Measurements on La2O3 (C-form, Ia-3) find an optical gap of 5.6 eV (film, onset of strong absorption, UV absorption edge). GW (G0W0 from PBE) gives hexagonal lanthana in P-3m1 a theoretical direct band gap of 5.797 eV.

r2SCAN meta-GGA predicts that VMnAl2B2 in Amm2 has a magnetization M of 0.22 μ_B/atom.